Bi2Sn4Se7 (C2/m) was studied in r²SCAN + SOC (remark: The undoped crystal's own electrons and holes change the coefficient by 10 μV/K or more up to 10²⁰ per cm³ at 300 K, up to 10²⁰ at 600 K and up to 10²¹ at 900 K, and the second set's often at heavier doping and lower temperature too. Those values, of which some even have their sign reversed, hang on the overlap, and on giving electrons and holes the same relaxation time. r2SCAN can close a real gap. HSE06 gives these bands no gap), where its Seebeck coefficient at zero doping and 300 K with 1/τ(E) ∝ DOS(E) equals -31 uV/K, its Seebeck coefficient at zero doping and 600 K with 1/τ(E) ∝ DOS(E) equals -36 uV/K and its Seebeck coefficient at zero doping and 900 K with 1/τ(E) ∝ DOS(E) equals -39 uV/K.
Within r²SCAN + SOC, Ga2SbP (I-42d) (remark: The undoped crystal's own electrons and holes change the coefficient by 10 μV/K or more up to 10¹⁸ per cm³ at 900 K, and the second set's often at heavier doping and lower temperature too. Those values hang on the gap, and on giving electrons and holes the same relaxation time. r2SCAN usually makes a gap too narrow. HSE06 gives these bands a gap of 1.53 eV) is found to have a Seebeck coefficient at zero doping and 600 K with 1/τ(E) ∝ DOS(E) of -26 uV/K and a Seebeck coefficient at zero doping and 900 K with 1/τ(E) ∝ DOS(E) of -59 uV/K.
Ag2GaAlO4 (I-4) was studied in r²SCAN + SOC (remark: The undoped crystal's own electrons and holes change the coefficient by 10 μV/K or more up to 10¹⁸ per cm³ at 600 K and up to 10¹⁹ at 900 K, and the second set's often at heavier doping and lower temperature too. Those values, of which some even have their sign reversed, hang on the gap, and on giving electrons and holes the same relaxation time. r2SCAN usually makes a gap too narrow. HSE06 gives these bands a gap of 1.95 eV), where its Seebeck coefficient at zero doping and 600 K with 1/τ(E) ∝ DOS(E) equals -599 uV/K and its Seebeck coefficient at zero doping and 900 K with 1/τ(E) ∝ DOS(E) equals -380 uV/K.
Pt2S3 (R-3m) was studied in HSE06 + SOC, where its Seebeck coefficient at zero doping and 300 K with 1/τ(E) ∝ DOS(E) equals 2 uV/K, its Seebeck coefficient at zero doping and 600 K with 1/τ(E) ∝ DOS(E) equals 4 uV/K and its Seebeck coefficient at zero doping and 900 K with 1/τ(E) ∝ DOS(E) equals 5 uV/K.